Simulation summary

PET-OMAD-S (machine-learned potential) predicts that a (001)-oriented surface of BiZr (P4/nmm) (18.8 Å thin film) has a surface energy of 0.29 J/m².
r²SCAN predicts that a (100)-oriented surface of Cu2YZn (Pnma) (10.2 Å thin film) has a surface energy of 1.47 J/m².
r²SCAN+SOC predicts that the (100) surface of CaRu2C2 (I4/mmm) (5.7 Å film) has a surface energy of 1.52 J/m².
PBEsol predicts that a (110)-oriented surface of Heusler AlPd2Sc (Fm-3m) (4.5 Å thin film) has a work function of 3.75 eV.
CAM-B3LYP predicts that substitutional I on the Br site (site 2 of 2) in Br5Cs2STa (I4mm) (1 out of 20) has a calculated widest gap near the Fermi level of 5.585 eV and a calculated gap between filled and empty levels of 5.585 eV.
r²SCAN+rVV10 predicts that Ni3Ti5 (Im-3m) has a volume of 13.9 Å³ per atom.
LDA gives a neutral Ga-on-Y antisite defect in Ga4IrNi3Y2 (P-4m2) (relative to the pure elements, supercell of 30 atoms) (remark: doubtful: it includes the strain energy of another functional's geometry) a formation energy of 3.24 eV.
r²SCAN+SOC predicts that the (010) surface of InGa4P4As (Cm) (3.9 Å film) (remark: doubtful: it includes the strain energy of another functional's geometry) has a surface energy of 0.63 J/m².